formula	symmetry	system	method	remark	result
NTi	Fm-3m	random substitution of titanium by silicon, mean over directions with stationary atoms, defect-to-lattice-site ratio 12.0:100, or 24% of the titanium positions	r2SCAN + Kubo-Greenwood on PBEsol geometries	not checked against measurements	electrical resistivity in the T → 0 limit 117 μΩ-cm; ratio of residual resistivity ρ0 to defect content 9.7 μΩ cm per % of sites
ZrB2	P6/mmm	Ru migration by the vacancy mechanism, on Zr's site, paired with a vacancy of Zr	r2SCAN meta-GGA	this method missed its lab check; may not be converged with the cell's size; an upper bound	extrinsic diffusion activation energy (fixed vacancy concentration) 4.37 eV
tetragonal Hf0.5Zr0.5O2 (P42/nmc)	-	coherent with the (111) plane of the polar phase at -3% biaxial strain, in its own most stable orientation, one SQS supercell (Hf16Zr16O64)	HSE06 on r2SCAN+rVV10 geometries	not checked against measurements; the tetragonal cell is distorted, and is tetragonal only on average	calculated bandgap energy 6.11 eV
the gas-phase dissociative ionization e⁻ + BH2(SiH3) → BH2 + SiH3⁺ + 2 e⁻	-	-	PBE0-D3(BJ)//ωB97X-D3(BJ)	not checked against measurements	thermochemical reaction threshold ΔE(0 K) 11.78 eV
low-density a-InGaZnO4 model with ρ = 4.75 g·cm⁻³	-	Zn atom (bonded to 4 O; 3.72 Å from the defect) at interstitial H (charge -1; as H on metal; nearest metals In at 1.9 Å, In at 1.9 Å, Ga at 3.2 Å, Ga at 3.2 Å and Zn at 3.3 Å)	r2SCAN meta-GGA	not checked against measurements; a learned potential made the glass; usually not the lowest form at this charge; includes a lasting rearrangement of the glass; without the cell's charged background, about 0.2 eV higher per unit of positive charge; with the core hole its sign may differ	ΔEB(Zn 1s, initial state) with respect to the pristine-film Zn average -0.09 eV; defect-induced initial-state shift in the Zn 1s binding energy of the same atom -0.53 eV
gas-phase reaction ZnMe(SiCl3) → ZnMe + SiCl3	-	-	PBE0-D3(BJ)	-	Zn-Si bond length to the leaving ligand in the reactant 2.352 angstrom; sum of Wiberg-Mayer bond orders to the leaving ligand 0.51; relaxed force constant (1/compliance constant) of the scissile bond 136 N/m; QTAIM charge of the leaving ligand in the reactant -0.29 e; De to unrelaxed fragments 300 kJ/mol
decomposition of surface-bound CH2NH2 to surface-bound CH2 and NH2 on silicon-terminated TaSi2(10-12)	-	-	harmonic transition-state theory on optB88-vdW//rev-vdW-DF2	the same calculation in rev-vdW-DF2 missed its lab check on barriers; the surface itself rearranges	base-10 logarithm of the per-site reverse rate constant in s⁻¹ at 300 °C and unit coverages -4.8
native oxide of molybdenum, modeled as amorphous MoO3 with 4.1 OH per nm²	-	reaction pyridine → C5H5N(H)* (in which the surface's O-H bond parts, with what it took from the surface in brackets), 1.46 nm² surface unit cell	rev-vdW-DF2//r2SCAN+rVV10	not checked against measurements; one patch of a glass that a learned potential made; other bonds change too	ΔEr for forming the adsorbed products from the non-interacting reactants -1.64 eV
Mo self-diffusion along the coincidence interface of Mo(110) with bcc Ta(110)	-	matched at 9:8 surface cells, rotated by 19.5°, Ta strained by 1.1% and 1.1%	r2SCAN meta-GGA	this method missed its lab check; an idealized interface; metastable, as the host can rebuild around the defect; an atom of the conductor has entered the other material	E_f(V_Mo) 1.99 eV
amorphous phase of In-Ga-Zn-O with 1:2:1 cation stoichiometry	-	O atom (bonded to 2 Ga and 1 Zn; to 3 Ga and 1 Zn without the defect; 3.04 Å from the defect) at interstitial H (charge +1; as a hydroxyl; nearest metals Ga at 2.3 Å, Zn at 2.4 Å, Ga at 2.5 Å, Zn at 2.7 Å and Ga at 2.9 Å)	r2SCAN meta-GGA	not checked against measurements; a learned potential made the glass; without the cell's charged background, about 0.2 eV higher per unit of positive charge; with the core hole its sign may differ	ΔEB(O 1s, initial state) with respect to the pristine-film O average -0.48 eV; defect-induced initial-state shift in the O 1s binding energy of the same atom 0.07 eV
the reaction MoO(NH2)Cl2* → MoOCl2* + NH2* on Mo/N-terminated β-Mo2N(001)	-	-	harmonic transition-state theory on RPBE//rev-vdW-DF2	-	log10 of the forward rate constant in s⁻¹ at 200 °C -0.6; log10 of the forward rate constant in s⁻¹ at 300 °C 1.8; log10 of the forward rate constant in s⁻¹ at 400 °C 3.5; base-10 logarithm of the per-site reverse rate constant in s⁻¹ at 300 °C and unit coverages 8.3
ScF3(100) at its fivefold site	-	reaction Sc* + 3 F* + C2H6(g) → Sc vacancy + ScF2(C2H5)(g) + HF(g) at a top Sc atom (originally bonded to 5 F), 1.62 nm² cell	ωB97M-V//r2SCAN+rVV10	r2SCAN+rVV10 missed its lab check on which materials etch; the vacancy's form may be peculiar to r2SCAN+rVV10	overall energy of reaction per atom etched 8.01 eV
Cu	Fm-3m	in tension along [210], other stresses relaxed	r2SCAN meta-GGA	-	small-strain Young's modulus 119 GPa
amorphous SiO2 with 4.1 OH per nm²	-	reaction O-H* + Ru(PhEt)(Et-chd) → O-Ru(PhEt)(Et-chd·H)* (Ru(PhEt)(Et-chd) = (1-ethyl-1,4-cyclohexadiene)(ethylbenzene)ruthenium), 1.45 nm² cell	r2SCAN+rVV10	this method missed its lab check on barriers; a higher saddle may lie on the way; a lower path may exist; an approximate top, which may be no true saddle; one patch of a glass that a learned potential made; the adsorbed and transition states count from slightly different forms of the surface; the slab has a lower form	reaction barrier from the adsorbed state 0.47 eV
gaseous InPhCl2	-	name: dichloro(phenyl)indium	PBE0-D3(BJ)//ωB97X-D3(BJ)	not checked against measurements	vertical IP 9.60 eV; adiabatic IE 9.27 eV; vertical electron affinity 0.52 eV; adiabatic electron affinity (EA_a) 1.73 eV; first VDE of the corresponding monoanion 2.74 eV
gaseous AlH(OSiMe3)	-	name: hydrido(trimethylsiloxo)aluminium	ωB97M-V//ωB97X-D3(BJ)	not checked against measurements	vertical IP 7.49 eV; adiabatic ionization energy (AIE) including structural rearrangement of the cation 6.32 eV; vertical electron affinity 0.84 eV; adiabatic electron affinity (EA_a) 1.30 eV; first VDE of the corresponding monoanion 1.71 eV